{"formula": "tetragonal Zn₂SiS₄", "sg": "#121", "xc": "HSE06", "frequency of the most intense Raman mode above 50 cm⁻¹ calculated with HSE06 [cm⁻¹]": 221, "HSE06-calculated scattering efficiency S of the strongest Raman band above 50 cm⁻¹ [10⁻⁹ per cm and steradian]": 332.4, "total Raman scattering efficiency above 50 cm⁻¹ (HSE06, LO modes excluded) [10⁻⁹ per cm and steradian]": 593.9, "area of the most intense Raman band as a percentage of the total spectral area (HSE06) [%]": 56, "frequency of the highest optical mode at Γ calculated with the HSE06 hybrid functional, neglecting LO–TO splitting [cm⁻¹]": 538}
{"formula": "tetragonal InO (indium monoxide)", "sg": "#139", "xc": "HSE06", "frequency of the most intense Raman mode above 50 cm⁻¹ calculated with HSE06 [cm⁻¹]": 243, "HSE06-calculated scattering efficiency S of the strongest Raman band above 50 cm⁻¹ [10⁻⁹ per cm and steradian]": 520.3, "total Raman scattering efficiency above 50 cm⁻¹ (HSE06, LO modes excluded) [10⁻⁹ per cm and steradian]": 659.2, "area of the most intense Raman band as a percentage of the total spectral area (HSE06) [%]": 79, "frequency of the highest optical mode at Γ calculated with the HSE06 hybrid functional, neglecting LO–TO splitting [cm⁻¹]": 530}